[DFT-r2SCAN] In4GaN5 (P21): effective hole mass m_h* along the direction of largest mass = 1.67 m0, energy separation between the highest and second-highest valence bands at the VBM k-point = 0.00 eV, minimum energy spacing between the highest and second-highest valence bands near the band edge = 0.00 eV, magnitude of the exchange splitting of the valence band edge = 0.00 eV